DFT results

At the HSE06 level, a Re_W center in Ba3W2O9 (R-3c) (1 out of 4) shows a computed largest E_g near the Fermi energy of 2.482 eV, a computed HOMO-LUMO gap of 1.533 eV, a net magnetic moment of the simulation cell (spin only) of 1 μ_B and a largest on-site spin moment of 0.698 μ_B.
At the LDA level, a rhenium dopant on a tin site in yuanjiangite (AuSn) (1 in 16) shows a N(E) within ~0.4 eV of E_F of 0.447 states/eV per atom, a spin polarization ratio near the Fermi energy of -4.24 % and a largest on-site spin moment of 1.667 μ_B.
At the PBEsol level, Ba3OsRu2Rh3P6 (F222) shows an enthalpy of formation of -1.00 eV/atom.
At the WC level, the (100) surface of Au4Cu3 (I4/mmm) (7.3 Å film) shows an E_vac − E_F of 4.77 eV.
According to r²SCAN, a neutral Ar_i center in MgAgZn2Se4 (I-42m) (simulation box of 32 atoms) has a maximum host-atom displacement of 2.232 Å.
At the PBEsol level, ZrNb2P (Cmcm) shows a N(E) within ~0.4 eV of E_F of 0.550 states/eV per atom.
According to r²SCAN, a sheet of ZrTiSnS6 has an ionization potential (IP) of 6.81 eV.
According to HSE06, the (001) surface of NaGaAs (C2/m) (14.2 Å film) has a γ_surf of 0.21 J m⁻².
At the PBEsol level, the (100) surface plane of Sc2AgGa2 (P4/mbm) (thickness t = 13.4 Å) shows a N(E) within ~0.2 eV of E_F of 0.859 states/eV per atom.
At the EAM (force field) level, Ta5Ti (P-6m2) shows a volume per atom of 17.6 A^3/atom.
At the LDA level, Sc5Sb4S (I4/mmm) (remark: doubtful: it includes the strain energy of another functional's geometry) shows an enthalpy of formation of -1.17 eV/atom.
According to PET-OMAD-S (machine-learned potential), a neutral S vacancy (site 2 of 3) in CdZn5S3Se3 (R3) (24-atom cell, from the pure elements) has an E_f of 3.64 eV.
At the MS1 level, a sheet of PtSSe (R-3m) (2 layers) shows an electron affinity (EA) of 4.79 eV.
According to v2-sregTM, V4C3 (Cmmm) has a N(E) within ~0.4 eV of E_F of 0.590 states/eV per atom.
At the LDA level, Mn2Co2Ni2Au2N (Fmmm) shows a N(E) within ~0.4 eV of E_F of 0.920 states/eV per atom, a spin polarization ratio near the Fermi energy of -15.83 % and a largest on-site spin moment of 2.867 μ_B.
According to r²SCAN, a freestanding sheet of Hf3VSe6Te2 (Pm) (1-layer slab) has a net magnetic moment μ of 0.11 μB per atom.
At the PET-OMat-S (machine-learned potential) level, Zr3VNi8Ga4 (Pm-3m) shows a volume per atom of 13.7 A^3/atom.
According to r2SCAN+D3(BJ)-ATM, a N_O center (site 4 of 7) in Mg4Zn3O7 (Imm2) (N doping level: 7.14%) has a net magnetic moment of the simulation cell (spin only) of 1 μ_B and a largest on-site spin moment of 0.454 μ_B.
At the r²SCAN level, KAgO2 (Cmcm) shows an enthalpy of formation of -0.82 eV/atom.
At the HSE06 level, Pd4AuSnAs2 (Immm) shows a computed E_gap of 0.00 eV.
According to TM, the (100) surface plane of SrMgPt2Sn (I-4m2) (thickness t = 8.7 Å) has a N(E) within ~0.2 eV of E_F of 0.505 states/eV per atom.
At the LDA level, the (101) surface of Zr4AuGe (P4/mcc) (4.2 Å film) shows an E_vac − E_F of 3.59 eV.
According to r2SCAN+rVV10, a Bi_Pt center (next to 6 Te) in VPt3Se6Te2 (P-3m1) (1 out of 9) has an a-axis length of 3.715 Å, a lattice constant c of 23.45 Å, an average of the 6 shortest interatomic distances from the doping site of 2.983 Å and an atomic volume change ΔΩ/Ω_0 of 6.531 %.
According to HSE06, Ti substituting for Hf in a sheet of HfS2 (25% Ti) has an electron affinity (EA) of 5.24 eV.
At the rev-vdW-DF2 level, the (101) surface of CaPd2Au4 (I4/mmm) (4.2 Å film) shows an E_vac − E_F of 5.33 eV.
According to HISS, K substituting for Sr in Sr2CaPd4In3 (C222) (1 in 6) has a N(E) within ~0.4 eV of E_F of 0.413 states/eV per atom.
According to r²SCAN, the (110) surface plane of MgNi2Ga (P4/mmm) (thickness t = 8.3 Å) has a γ_surf of 1.23 J m⁻².
According to r²SCAN, a neutral V_Hf center in Hf2Ru6C (Fm-3m) (simulation box of 36 atoms) has a N(E) within ~0.4 eV of E_F of 1.006 states/eV per atom.
According to r²SCAN, Nb substituting for Zr in ZrIrPt2 (P4/mmm) (1 in 8) has a N(E) within ~0.4 eV of E_F of 0.492 states/eV per atom.
According to PBEsol, a neutral V_Si center in Cr2Si2O7 (C2/m) (simulation box of 33 atoms) (remark: not the ground state) has a net magnetic moment of the simulation cell (spin only) of 14 μ_B and a largest on-site spin moment of 2.218 μ_B.
According to PBEsol, the (101) surface plane of Sc5Zn4Al (P4/mmm) (thickness t = 13.0 Å) has an E_vac − E_F of 3.64 eV.
At the r2SCAN+D3(BJ) level, a P_Se center (site 5 of 5) in ordered Ga0.625Al0.375Te0.375Se0.625 (P3m1) (1 out of 15) shows a substitution energy of 1.52 eV.